DFT results

a-GaZnO (Ga:Zn = 2:1), Ga atom (bonded to 4 O; 2.94 Å from the defect) at interstitial H (charge -1; as H on metal; nearest metals Ga at 1.6 Å, Ga at 2.5 Å, Zn at 2.6 Å, Ga at 2.9 Å and Ga at 3.1 Å) by LAK on r2SCAN geometries (remark: such values missed their lab check; a learned potential made the glass; usually not the lowest form at this charge; the sign means little, as η is near 1) => ⁷¹Ga quadrupole coupling C_Q (eQV_zz/h) 13.5 MHz
a-GaZnO (Ga:Zn = 5:1), Ga atom (bonded to 5 O; 2.56 Å from the defect) at an O vacancy (charge +2; the missing O was bonded to 3 Ga; nearest metals Ga at 2.2 Å, Ga at 2.5 Å, Ga at 2.6 Å, Ga at 3.1 Å and Zn at 3.1 Å) by LAK on r2SCAN geometries (remark: such values missed their lab check; a learned potential made the glass) => ⁷¹Ga quadrupole coupling C_Q (eQV_zz/h) 20.8 MHz